## C1 Si7 in #6
DFT-r2SCAN results
density of states within about 0.4 eV of the Fermi level: 0.072 states/eV per atom

## Ba1 In4 Ir1 in #51, Hg incorporated on the In sublattice (next to 2 Ir), substituted fraction x = 1/16
DFT-HSE06 results
density of states within about 0.4 eV of the Fermi level: 0.338 states/eV per atom

## Al2 Ga1 Mg1 Zn1 in #107, Li incorporated on the Mg sublattice, substituted fraction x = 1/5
mBEEF results
density of states within about 0.4 eV of the Fermi level: 0.222 states/eV per atom

## Hf3 In2 Mg2 Zr1 in #69
DFT-r2SCAN results
density of states within about 0.4 eV of the Fermi level: 0.759 states/eV per atom
energy of mixing from MgZr2In and MgHf2In in the P4/mmm structure: -0.943 meV/atom

## Co1 Ru1 Si2 Ta2 in #166, neutral native Ru interstitial, supercell size: 24 atoms
r²SCAN+SOC results
density of states within about 0.4 eV of the Fermi level: 0.421 states/eV per atom

## NiAs-type PtSn in P63/mmc
r²SCAN+SOC results
density of states within about 0.4 eV of the Fermi level: 0.323 states/eV per atom

## B2 Fe5 Si1 in #140, Cd incorporated on the Si sublattice, substituted fraction x = 1/4
DFT-HSE06 results
density of states within about 0.4 eV of the Fermi level: 0.258 states/eV per atom
spin polarisation near the Fermi level: -20.32 %
net spin moment of the cell: 53.39 μB
largest spin moment on one atom: 2.955 μB

## Ca2PtAl3 in R-3m, Mg substituting for Ca, 6.25% Mg
DFT-PBEsol results
density of states within about 0.4 eV of the Fermi level: 0.456 states/eV per atom

## Bi3 Sb1 Ti4 in #146
DFT-HSE06 results
density of states within about 0.4 eV of the Fermi level: 0.464 states/eV per atom
energy of mixing from TiBi and TiSb in the P213 structure: 5.116 meV/atom

## WMo4Ge10 in Fmmm, As substituting for Ge (next to 5 Ge, 2 Mo and 3 W), 1 in 30
DFT-PBEsol results
density of states within about 0.4 eV of the Fermi level: 0.265 states/eV per atom

## Ge3 La1 Ti1 in #194, neutral Ge vacancy, supercell size: 30 atoms
DFT-HSE06 results
density of states within about 0.4 eV of the Fermi level: 0.304 states/eV per atom

## Al1 N1 Y3 in #63
DFT-PBEsol results
density of states within about 0.4 eV of the Fermi level: 0.729 states/eV per atom
shear modulus (Hill average): 50.56 GPa
Young's modulus (Hill average): 125.5 GPa
Poisson's ratio (Hill average): 0.241
longitudinal speed of sound in a polycrystal: 5.551 km/s
transverse speed of sound in a polycrystal: 3.243 km/s

## C3 Mo2 Zr2 in #2
HISS results
density of states within about 0.4 eV of the Fermi level: 0.343 states/eV per atom

## hexagonal Laves phase Be2W
rMGGAC results
density of states within about 0.4 eV of the Fermi level: 0.199 states/eV per atom

## rocksalt hafnium(IV) carbide in #225, Bi incorporated on the Hf sublattice, substituted fraction x = 1/16
DFT-HSE06 results
density of states within about 0.4 eV of the Fermi level: 0.159 states/eV per atom

## Ca4Mg in I4/m, neutral Mg vacancy, 25-atom cell
DFT-HSE06 results
density of states within about 0.4 eV of the Fermi level: 0.881 states/eV per atom

## Au1 S2 Sc4 Se1 in #10, neutral interstitial N atom, supercell size: 32 atoms
r²SCAN+SOC results
density of states within about 0.4 eV of the Fermi level: 0.507 states/eV per atom

## LaRh2PtB in P2/m, Y substituting for La, 1 in 6
DFT-PBEsol results
density of states within about 0.4 eV of the Fermi level: 0.221 states/eV per atom

## Al4 As3 Ga2 N3 in #156, neutral Ga vacancy (4-fold site), supercell size: 36 atoms
DFT-r2SCAN results
density of states within about 0.4 eV of the Fermi level: 0.119 states/eV per atom

## In1 Ta7 in #65, Hg incorporated on the In sublattice, with 25% mercury
optPBE-vdW results
density of states within about 0.4 eV of the Fermi level: 0.845 states/eV per atom

## Ca5 Ir3 O12 in #189, P incorporated on the O sublattice (5-fold site), substituted fraction x = 1/24
BLYP results
remark: doubtful: the average over energy may be far from the value at the Fermi level itself, and can even change the other way
density of states within about 0.4 eV of the Fermi level: 0.530 states/eV per atom

## Ti3Mo2Cu in P4/mmm, neutral Ti vacancy (next to 8 Mo and 6 Ti), 24-atom cell
DFT-PBEsol results
density of states within about 0.4 eV of the Fermi level: 1.154 states/eV per atom

## Ti2AlN in R3m, neutral Ti vacancy (site 1 of 2), 28-atom cell
DFT (LDA) results
density of states within about 0.4 eV of the Fermi level: 0.478 states/eV per atom

## VNi in Pnma
DFT-HSE06 results
density of states within about 0.4 eV of the Fermi level: 0.573 states/eV per atom